| compound | symmetry | system | theory | remark | result |
|---|---|---|---|---|---|
| Ga3AlP4 | P-43m | Nb on Ga's site, an ordered alloy, with the pure elements as reservoirs | HSE06 | a hybrid suits this metal reservoir poorly; not checked against measurements | E_form (EF at midgap) 1.63 eV; stable charge state q at midgap EF 0.00 e; ΔEf(q = +2) with the Fermi energy at the VBM 0.83 eV; ΔEf(q = +1) with the Fermi energy at the VBM 0.93 eV; ΔEf(q = 0) with the Fermi energy at the VBM 1.63 eV; ΔEf(q = -1) with the Fermi energy at the VBM 3.83 eV |
| Al8SbAs7 | F-43m | S on As's site, an ordered alloy, on the 24g site with 4 Al neighbours at a mean 2.47 Å, with the pure elements as reservoirs | r²SCAN with HSE06 band edges | not checked against measurements | E_form (EF at midgap) -0.52 eV; stable charge state q at midgap EF 1 e |
| In3AlAs4 | P-43m | interstitial Ar, an ordered alloy, with the pure elements as reservoirs | rev-vdW-DF2 with HSE06 band edges | a lower state may be missing; not checked against measurements | E_form (EF at midgap) 3.15 eV; stable charge state q at midgap EF 0.00 e |
| wurtzite CdS | P63mc | Bi on Cd's site, with the pure elements as reservoirs | rev-vdW-DF2 with HSE06 band edges | not checked against measurements | E_form (EF at midgap) 1.09 eV; stable charge state q at midgap EF 1 e |
| ordered Ga0.25Al0.75P | P-43m, cubic | C_{Al} center, chemically ordered alloy, elemental reservoirs (Δμi = 0 for all species) | r²SCAN with HSE06 band edges | not checked against measurements | E_form (EF at midgap) 4.97 eV; stable charge state q at midgap EF 1 e |
| PbZrO3 | Pbam | Cr on Pb's site, on the 4g site with 4 O neighbours at a mean 2.50 Å, with the pure elements as reservoirs | rev-vdW-DF2 with HSE06 band edges | not checked against measurements | E_form (EF at midgap) 0.05 eV; stable charge state q at midgap EF 1 e |
| ordered AlSb0.5As0.5 | P-4m2, tetragonal | P_{Al} center, chemically ordered alloy, elemental reservoirs (Δμi = 0 for all species) | HSE06 | not checked against measurements | E_form (EF at midgap) 2.46 eV; stable charge state q at midgap EF 1 e; ΔEf(q = +2) with the Fermi energy at the VBM 1.43 eV; ΔEf(q = +1) with the Fermi energy at the VBM 1.78 eV; ΔEf(q = 0) with the Fermi energy at the VBM 2.49 eV |
| ordered Ga0.875Al0.125As | F-43m, cubic | O_{As} center, ordered alloy, 16e site, 1 Al + 3 Ga neighbours at a mean 2.45 Å, pure elements as reservoirs | HSE06 | not checked against measurements | E_form (EF at midgap) -0.68 eV; stable charge state q at midgap EF 1 e; ΔEf(q = +1) with the Fermi energy at the VBM -1.42 eV; ΔEf(q = -1) with the Fermi energy at the VBM 0.51 eV |
| ordered Sc0.125Al0.875N | Cm, monoclinic | Pd_{Al} center, ordered alloy, Wyckoff position 2a, coordinated by 4 N at an average distance of 1.91 Å, chemical potentials referenced to the elemental phases | HSE06 | a hybrid suits this metal reservoir poorly; not checked against measurements | E_form (EF at midgap) 6.48 eV; stable charge state q at midgap EF -1 e; ΔEf(q = +2) with the Fermi energy at the VBM 5.14 eV; ΔEf(q = +1) with the Fermi energy at the VBM 5.65 eV; ΔEf(q = 0) with the Fermi energy at the VBM 7.00 eV; ΔEf(q = -1) with the Fermi energy at the VBM 9.15 eV |
| ordered Mg0.25Zn0.75Se | P-43m, cubic | Na_{i} center, chemically ordered alloy, elemental reservoirs (Δμi = 0 for all species) | rev-vdW-DF2 with HSE06 band edges | a lower state may be missing; not checked against measurements | E_form (EF at midgap) -0.20 eV; stable charge state q at midgap EF 1 e |
| YAG (yttrium aluminum garnet) | Ia-3d, cubic | Sc_{Y} center, μi = μi(pure element) for every species | HSE06 | a hybrid suits this metal reservoir poorly; not checked against measurements | E_form (EF at midgap) 0.66 eV; stable charge state q at midgap EF 0.00 e; ΔEf(q = +2) with the Fermi energy at the VBM -0.42 eV; ΔEf(q = 0) with the Fermi energy at the VBM 0.66 eV; ΔEf(q = -1) with the Fermi energy at the VBM 6.64 eV |
| WO3 (tungstic oxide) | P2_1/c, monoclinic | Sr_{W} center, μi = μi(pure element) for every species | r²SCAN with HSE06 band edges | not converged with the cell's size; not checked against measurements | E_form (EF at midgap) 6.32 eV; stable charge state q at midgap EF 0.00 e |
| zincblende cadmium telluride | F-43m, cubic | Zr_{Cd} center, μi = μi(pure element) for every species | rev-vdW-DF2 with HSE06 band edges | not checked against measurements | E_form (EF at midgap) 0.20 eV; stable charge state q at midgap EF 2 e |
| polar orthorhombic hafnium dioxide | Pca2_1, orthorhombic | Fe_{Hf} center, at the chemical-potential limit giving the lowest formation energy, Δμ(Fe) = -2.59 eV, Δμ(Hf) = -9.15 eV (elemental references) | r²SCAN with HSE06 band edges | not checked against measurements | E_form (EF at midgap) 0.28 eV |
| ordered In0.5Al0.5P | P-4m2, tetragonal | I_{P} center, μi = μi(pure element) for every species | r²SCAN with HSE06 band edges | not checked against measurements | E_form (EF at midgap) 1.85 eV; stable charge state q at midgap EF 2 e |
| wurtzite InN | P63mc | Pd on In's site, with the pure elements as reservoirs | r²SCAN with HSE06 band edges | an unsure finite-size correction; a lower state may be missing; not checked against measurements | E_form (EF at midgap) 3.41 eV; stable charge state q at midgap EF 3 e |